Calculated properties

We ran RPBE+D3 on Mg2BrCl3 (space group No. 8) (remark: doubtful) and found that its hole effective mass (harmonic mean over directions) is 1.103 m_0.
We ran PBEsol on face-centered cubic Pt (remark: doubtful: the average over energy may be far from the value at the Fermi level itself, and can even change the other way) and found that its N(E) within ~0.4 eV of E_F is 1.502 states/eV per atom.
We ran RPBE on a (100) film of Ga2O3 (about 12 Å thick, with In for the outermost Ga) and found that its valence band maximum below the vacuum level is 6.6 eV.
When a freestanding sheet of Hf2ZrSe6 (space group No. 162) (layer count 1) is calculated with PBE0@PBE, the electron affinity χ is 4.4 eV.